Computed values

[DFT-HSE06] NaAgO2 in No. 12: heat of formation = -0.6 eV/atom
[DFT (LDA)] KNaTl2Si2 in No. 99: heat of formation = 0.1 eV/atom
[AM05] Si5C4Ge in No. 119: heat of formation = 0.0 eV/atom
[optB88-vdW] La4N2S3 in No. 15 (remark: doubtful: it includes the strain energy of another functional's geometry): heat of formation = -2.1 eV/atom
[r2SCAN-L] chalcopyrite ZnGeSb2 in No. 122 (remark: doubtful: it includes the strain energy of another functional's geometry): heat of formation = -0.1 eV/atom
[AM05] AuRhTe2 in No. 166: heat of formation = 0.0 eV/atom
[MS1] SrBa2Br5Cl in No. 8 (remark: doubtful: it includes the strain energy of another functional's geometry): heat of formation = -2.5 eV/atom
[WC] LaAuOS in No. 67: heat of formation = -2.1 eV/atom
[PET-MAD-S 1.6 (machine-learned potential)] YZrAl4 in No. 216: heat of formation = -0.6 eV/atom
[DFT-HSE06] Ga4PSb3 in No. 65 (remark: doubtful: it includes the strain energy of another functional's geometry): heat of formation = 0.1 eV/atom
[optB88-vdW] Ag4CuGaAs in No. 123 (remark: doubtful: it includes the strain energy of another functional's geometry): heat of formation = 0.1 eV/atom
[BEEF-vdW] Mg3CdB8 in No. 191: heat of formation = 0.0 eV/atom
[r2SCAN+SOC] Hf2PtAl3 in No. 65: heat of formation = -0.7 eV/atom
[PET-MAD-S 1.6 (machine-learned potential)] CuIr3 in No. 65: heat of formation = 0.1 eV/atom
[vdW-DF3-opt2] Hg3S2Se in Immm: heat of formation = -0.1 eV/atom
[DFT-PBEsol] Cd3Al3Sb3S2O in No. 8: heat of formation = -0.5 eV/atom
[DFT (LDA)] RhCu5 in R32 (remark: doubtful: it includes the strain energy of another functional's geometry): heat of formation = 0.1 eV/atom
[DFT (LDA)] ZrAgZnIn in P4mm: heat of formation = -0.2 eV/atom
[PET-OMat-S (machine-learned potential)] HfRu2Al in No. 166: heat of formation = -0.7 eV/atom
[DFT-r2SCAN] CsMgAuSe2 in No. 67: heat of formation = -1.1 eV/atom
[r2SCAN+rVV10] Ba2LaPdO6 in No. 225: heat of formation = -2.4 eV/atom
[DFT-HSE06] Au2ZnGeTe4 in No. 82 (remark: doubtful: it includes the strain energy of another functional's geometry): heat of formation = -0.2 eV/atom
[DFT-HSE06] In3GaAlN5 in No. 8: heat of formation = -0.3 eV/atom
[r2SCAN+D3(BJ)] AsSeCl in P3m1: heat of formation = -0.4 eV/atom
[SevenNet-l3i5+D3(BJ) (machine-learned potential)] Ca2LaNbO6 in C2/m: heat of formation = -3.0 eV/atom
[DFT-r2SCAN] ZnZr6Sn in No. 187: heat of formation = -0.3 eV/atom
[mBEEF] Ta4CuIrAl4 in No. 38 (remark: doubtful: it includes the strain energy of another functional's geometry): heat of formation = -0.4 eV/atom
[BEEF-vdW] Si4CGe3 in No. 38: heat of formation = 0.3 eV/atom
[DFT-HSE06] NbRu3 in I4/mmm (remark: doubtful: it includes the strain energy of another functional's geometry): heat of formation = -0.1 eV/atom
[r2SCAN+D3(BJ)-ATM] In2SiGeO7 in No. 74: heat of formation = -2.2 eV/atom
[PET-OMat-S (machine-learned potential)] Al2SnSe in No. 122: heat of formation = -0.2 eV/atom
[AM05] LaPdGeN in No. 129 (remark: doubtful: it includes the strain energy of another functional's geometry): heat of formation = -1.0 eV/atom